DFT results

With r2SCAN meta-GGA, we obtain for Mg4Rh2In3 in C2/m a bulk modulus B of 70 GPa.
Calculations on NiZr2Te4 in Cm with r2SCAN+rVV10 yield a bulk modulus B of 56 GPa.
Calculations on CaAgTi(PO4)3 in R3c with r2SCAN meta-GGA yield a bulk modulus B of 112 GPa.
Calculations on rhombohedral Co1 Fe4 Mg1 O8 in R3m with r2SCAN+U yield a bulk modulus B of 182 GPa.
With r2SCAN meta-GGA, we obtain for trogtalite (cobalt diselenide) a bulk modulus B of 92 GPa.
Calculations on monoclinic Cu1 La1 Mg1 S3 in P2$_{1}$/m with r2SCAN meta-GGA yield a bulk modulus B of 69 GPa.
With r2SCAN+rVV10, we obtain for tetragonal K1 P1 Pd1 S4 in P4$_{2}$/mnm a bulk modulus B of 20 GPa.
Calculations on VPd2Au in P4/mmm with r2SCAN meta-GGA yield a bulk modulus B of 164 GPa.
With r2SCAN meta-GGA, we obtain for tetragonal B2 Cr2 Fe5 Si1 in P4/mbm a bulk modulus B of 186 GPa.
Calculations on Ba2Fe2O5 in P4/mmm with r2SCAN+U yield a bulk modulus B of 126 GPa.
With r2SCAN meta-GGA, we obtain for orthorhombic nickel monophosphide in Cmc2$_{1}$ a bulk modulus B of 173 GPa.
With r2SCAN meta-GGA, we obtain for SrAg3Ga2 in P6/mmm a bulk modulus B of 67 GPa.
With r2SCAN meta-GGA, we obtain for trigonal Ni1 P8 Ta1 in P$\bar{3}$1c a bulk modulus B of 138 GPa.
Calculations on tetragonal Mg3 Y2 in P4/mmm with r2SCAN meta-GGA yield a bulk modulus B of 42 GPa.
With r2SCAN meta-GGA, we obtain for CaCoNiGe2 in I-4m2 a bulk modulus B of 94 GPa.
Calculations on tetragonal As2 Mg1 O4 in P4$_{2}$/mbc with r2SCAN meta-GGA yield a bulk modulus B of 63 GPa.